First-principles data

## Co_Mo–H_ad complex in free-standing monolayer 2H-MoS2
HSE06 results
remark: a hybrid suits the metal reservoir poorly; a lower bound, as the guest's own compounds aren't counted; not checked against measurements
neutral formation energy E_form (Mo-rich, hcp Co reference for Co, gas-phase H2 reference for H): 4.04 eV
neutral formation energy E_form (S-rich, hcp Co reference for Co, gas-phase H2 reference for H): 1.12 eV

## F on S's site beside a vacancy of S across the layer in free-standing monolayer 2H-WS2
r²SCAN+rVV10 results
remark: the same atoms are lower as another defect; not checked against measurements
neutral formation energy from F2 gas and α-S: 2.62 eV

## Cd on B's site beside a vacancy of N in free-standing monolayer h-BN
rev-vdW-DF2 results
remark: depends on the cell's size; not checked against measurements
formation energy when neutral (from hcp Cd, α-B and N2 gas): 9.06 eV

## interstitial N inside the layer in free-standing monolayer InSe
rev-vdW-DF2 results
remark: not checked against measurements
zero-charge defect formation energy, N2 gas reservoir: 2.68 eV

## As on Sn's site in free-standing monolayer 1T-SnSe2
rev-vdW-DF2 results
remark: not checked against measurements
neutral formation energy referenced to solid As and α-Sn: 1.35 eV

## Sc_Hf defect in a free-standing 1T-HfS2 monolayer
r²SCAN+rVV10 results
remark: depends on the cell's size; a lower bound, as the guest's own compounds aren't counted; not checked against measurements
E_form (neutral, Hf-rich, hcp Sc reservoir): 0.70 eV
E_form (neutral, S-rich, hcp Sc reservoir): -4.51 eV

## Fe_Hf defect in a free-standing 1T-HfSe2 monolayer
r²SCAN+rVV10 results
remark: depends on the cell's size; not checked against measurements
formation energy when neutral (from bcc Fe and hcp Hf): 4.57 eV

## Ti-on-W substitutional defect in suspended monolayer 2H-WSe2 subjected to 2% equibiaxial tension
r²SCAN+rVV10 results
remark: a lower bound, as the guest's own compounds aren't counted; not checked against measurements
E_form (neutral, W-rich, hcp Ti reservoir): -1.12 eV
E_form (neutral, Se-rich, hcp Ti reservoir): -2.71 eV

## Ni_S defect in a free-standing 1T-SnS2 monolayer
r²SCAN+rVV10 results
remark: the same atoms are lower as another defect; not checked against measurements
E_form (neutral) w.r.t. fcc Ni and α-S: 2.85 eV

## Cu atom at an interstitial site inside a suspended 1T-PtSe2 monolayer
r²SCAN+rVV10 results
remark: the same atoms are lower as another defect; not checked against measurements
neutral defect formation energy referenced to fcc Cu: 2.24 eV

## Co_Zr defect in a free-standing 1T-ZrS2 monolayer
rev-vdW-DF2 results
remark: not checked against measurements
formation energy when neutral (from hcp Co and hcp Zr): 5.42 eV